Simulation summary

Tl2SnAs2S6 (P-3) by r2SCAN+rVV10 => shear modulus 19 GPa, Young's modulus 48 GPa
Ti3MoRh (I4mm) by DFT-r2SCAN => shear modulus 37 GPa, Young's modulus 103 GPa
Ga4GeS4 (Pa-3, No. 205) by DFT-r2SCAN => shear modulus 33 GPa, Young's modulus 80 GPa
KLiTiF6 (Pnma) by DFT-r2SCAN => shear modulus 18 GPa, Young's modulus 47 GPa
TiGeSb (P4/nmm, No. 129) by DFT-r2SCAN => shear modulus 86 GPa, Young's modulus 203 GPa
Mg3HgTe4 (P-43m) by DFT-r2SCAN => shear modulus 13 GPa, Young's modulus 36 GPa
FeCo10B3 (Fm-3m) by DFT-r2SCAN => shear modulus 85 GPa, Young's modulus 227 GPa
Cs2LiSbCl6 (Fm-3m, No. 225) by DFT-r2SCAN => shear modulus 12 GPa, Young's modulus 31 GPa
TmMn6InSn5 (P-6m2, No. 187) by DFT-r2SCAN => shear modulus 49 GPa, Young's modulus 119 GPa
La2MgNiO6 (R-3, No. 148) by r2SCAN+U => shear modulus 76 GPa, Young's modulus 199 GPa
Ag2MgGeS4 (I-4, No. 82) by r2SCAN+rVV10 => shear modulus 15 GPa, Young's modulus 41 GPa
Zr8FeRh3 (C222) by DFT-r2SCAN => shear modulus 13 GPa, Young's modulus 37 GPa